{"formula": "CH3-functionalized a-SiO2 with 4.1 Si-CH3 sites per nm²", "case": "C atom (in a molecule with no bond to the surface; bonded to 3 H and C; one of 3 alike) of intact adsorbed dicobalt hexacarbonyl tert-butylacetylene, coverage = 0.69/nm2", "xc": "r2SCAN on r2SCAN+rVV10 geometries", "remark": "one small patch, and a learned potential made the glass", "Bader charge of C (ground state) [e]": -0.02, "Bader charge of C (with the core hole, counting its charge) [e]": -1.13, "adsorbate's gain of Bader electrons with the core hole (which overstates the charge transfer)": 0.03, "range of the initial-state C 1s shifts over the like atoms (highest less lowest) [eV]": 0.13}